Computed values

Task: estimate the DFT-PBEsol result for Zr5VAu2 (P-4m2) (remark: not the ground state).
Answer: ΔH_f -0.3 eV atom⁻¹

Task: estimate the PET-OMat-S (machine-learned potential) result for ordered Ga1.5Al1.5N2As (P3m1).
Answer: ΔH_f -0.4 eV atom⁻¹

Q: What does DFT (LDA) give for zinc-blende GaAs (F-43m) (remark: doubtful: it includes the strain energy of another functional's geometry)?
A: The ΔH_f is -0.3 eV atom⁻¹.
Measurements on it find a formation enthalpy of -17 kcal/mol (298 K).

Q: What does PET-OMAD-S (machine-learned potential) give for BAl3AsSb3 (R3m)?
A: The ΔH_f is 0.0 eV atom⁻¹.

Task: estimate the DFT-PBEsol result for BaSrSi (F-43m).
Answer: ΔH_f -0.3 eV atom⁻¹

Task: estimate the PET-MAD-S 1.6+D3(BJ) (machine-learned potential) result for CdBe6S7 (R3m).
Answer: ΔH_f -1.2 eV atom⁻¹

Q: What does optB88-vdW give for CdBeSSe (Pmn2_1) (remark: doubtful: it includes the strain energy of another functional's geometry)?
A: The ΔH_f is -0.8 eV atom⁻¹.

Task: estimate the vdW-DF3-opt1 result for V4C3 (C2/m).
Answer: ΔH_f -0.6 eV atom⁻¹

Q: What does WC give for CdNb2O6 (C2/m) (remark: doubtful: it includes the strain energy of another functional's geometry)?
A: The ΔH_f is -2.4 eV atom⁻¹.

Q: What does DFT-PBEsol give for RbMg4P2As (P4/mmm)?
A: The ΔH_f is -0.6 eV atom⁻¹.

Q: What does DFT-PBEsol give for ordered PdAl0.75Ga0.25 (Im-3m)?
A: The ΔH_f is -0.8 eV atom⁻¹.

Q: What does MS-B86bl give for IrAgCu6 (P4/mmm) (remark: doubtful: it includes the strain energy of another functional's geometry)?
A: The ΔH_f is 0.1 eV atom⁻¹.